[harmonic transition-state theory on r2SCAN+rVV10//rev-vdW-DF2] reaction H2* + O* → OH* + H* on Mo/Si-terminated tetragonal MoSi2(110) (remark: the same calculation in rev-vdW-DF2 missed its lab check on barriers): log10 of the forward rate constant in s⁻¹ at 200 °C, per site at unit coverages = 1.1, log10 of the forward rate constant in s⁻¹ at 300 °C, per site at unit coverages = 3.0, log10 of the forward rate constant in s⁻¹ at 400 °C, per site at unit coverages = 4.4, base-10 logarithm of the per-site reverse rate constant in s⁻¹ at 300 °C and unit coverages = 8.7
[RPBE on rescaled r2SCAN geometries] Mo (Im-3m, #229), freestanding NW (wire axis ∥ [110], D = 1.04 nm), 24-atom repeat unit, axial transport at 300 K (remark: not checked against measurements): ballistic Landauer conductance = 7.73 G₀, Sharvin conductance per unit area = 0.701 ×10¹⁵ S/m², ratio of ballistic conductance per cross-sectional area to that of the bulk = 0.600, CRTA conductivity divided by the bulk value at identical τ = 0.256, G↑/(G↑ + G↓) in the ballistic limit (↑ = majority spin) = 50 %
[ωB97M-V//ωB97X-D3(BJ)] gaseous Ru(EtCp)Et(CO)2, name: dicarbonyl(ethyl)(ethylcyclopentadienyl)ruthenium (remark: not checked against measurements): vertical ionization potential = 7.99 eV, adiabatic ionization potential = 7.45 eV, AEA = 0.11 eV, vertical detachment energy of the anion = 0.99 eV
[GGA-PBEsol] Ge(100)-(2×1), with one H on each dimer atom, band of the symmetric C-H stretch of CH3 bonded to N (the lower in wavenumber of 2 such; 2 modes per cell) at the reacting site after the step Ge-H* + Hf(NEtMe)4 → Ge-Hf(NEtMe)3* + HNEtMe, 1.3 nm² cell (remark: not checked against measurements; the product may have lower forms; rough, from few k-points): infrared band strength per cell, summed over the two in-plane axes = 39 km/mol